Calculated properties

| Formula | Symmetry | Case | Theory | Remark | E_b to the dislocation (E_b > 0 attractive), E_F at midgap, q_core = 0, q_bulk = -1 [eV] | Dislocation binding energy of the defect with charge 0, positive if attractive [eV] |
|---|---|---|---|---|---|---|
| Si | Fd-3m | Fe on Si's site at the Frank partial of interstitial type, Burgers vector 1/3⟨111⟩, line along ⟨110⟩, fault plane (111), core structure: 5/7 ring, with every atom fourfold, one defect per 15.4 Å of line | r²SCAN | this method missed its lab check | 1.81 | 1.86 |